Task: estimate the RPBE on r²SCAN+rVV10 geometries result for one scandium atom on an unsupported 1T-phase HfSe₂ monolayer with one selenium vacancy on the upper side (remark: the same calculation in r2SCAN+rVV10 missed its lab check; a site away from the opening is lower).
Answer: Eb at the lowest-energy site, relative to the free atom (positive = bound) 3.37 eV and ΔE at the most stable site, relative to an adatom on the defect-free sheet 0.22 eV

Task: estimate the HSE06+rVV10 on r²SCAN+rVV10 geometries result for one Cr adatom on freestanding intact graphene with the in-plane lattice expanded by 2% biaxially (remark: the same calculation in r2SCAN+rVV10 missed its lab check).
Answer: Eb at the lowest-energy site, relative to the free atom (positive = bound) 0.33 eV and ETS (through-sheet penetration, free atom = 0) 8.00 eV

Task: estimate the RPBE on rescaled r²SCAN geometries result for the Pt-H pair (Pt on Ni's site and interstitial H) in nickel monosilicide (space group Pnma) (MnP-structured host, 96-site supercell, separation 3.73 Å, disjoint first-neighbour shells, local environment of H: 3 Ni, 2 Si) (remark: not checked against measurements).
Answer: binding energy (positive for attraction) 0.003 eV

Q: What does RPBE-D3(0) on r²SCAN+rVV10 geometries give for single H atom on free-standing graphene, divacancy with 4 rim C → N substitutions (remark: barely checked against measurements)?
A: The binding energy Eb at the lowest-energy site (with respect to the isolated atom, positive for binding) is 3.74 eV, the adsorption energy referenced to ½ H₂, at the deepest site is -1.45 eV and the energy of the deepest site relative to adsorption on the pristine sheet is -2.91 eV.